Simulation summary

We ran DFT (r2SCAN) on monoclinic BeP2O6 in P21/c (at 600 K) and found that its median phonon MFP for thermal transport is 1.9 nm, its v_median of heat-carrying phonons is 2.7 km/s and its median lifetime of the phonons responsible for heat conduction is 0.81 ps. When holes in Sr2CaS3 in P-3m1 is calculated with HSE06 with spin–orbit coupling, the thermopower at 600 K for a doping level of 1e+18 cm⁻³ is 639 uV/K, the thermopower at 600 K for a doping level of 1e+19 cm⁻³ is 442 uV/K, the thermopower at 600 K for a doping level of 1e+20 cm⁻³ is 253 uV/K and the thermopower at 600 K for a doping level of 1e+21 cm⁻³ is 101 uV/K. When tetragonal SnGeSe4 in P-42c (at 600 K) is calculated with r2SCAN+rVV10, the phonon thermal conductivity along the a axis is 0.75 W/(m K), the κL along b is 0.75 W/(m K) and the phonon thermal conductivity parallel to c is 0.96 W/(m K). We ran HSE06 with spin–orbit coupling on mobile electrons in cubic Sr4Bi6O19 in I23 and found that its thermopower at 600 K for a doping level of 1e+18 cm⁻³ is -459 uV/K, its thermopower at 600 K for a doping level of 1e+19 cm⁻³ is -265 uV/K and its thermopower at 600 K for a doping level of 1e+20 cm⁻³ is -101 uV/K.